Calculated properties

When a single Bi atom adsorbed on Si(111) with a monolayer of Cl (one atop each top-layer Si atom) is calculated with transition-state theory on r2SCAN+rVV10 (remark: this method missed its lab check on barriers; a barrier under about 0.01 eV isn't resolved; the adatom is metastable, as it's lower once it enters or rearranges the surface; the prefactor is assumed, and may be tenfold off; only a scale, as the barrier is under 3 kT), the rate per path of hopping in the easiest direction (25 °C) is 4.6e+12 s⁻¹, the rate per path of hopping in the easiest direction (100 °C) is 6.1e+12 s⁻¹, the rate per path of hopping in the easiest direction (250 °C) is 9.1e+12 s⁻¹ and the rate per path of hopping in the easiest direction (400 °C) is 1.2e+13 s⁻¹.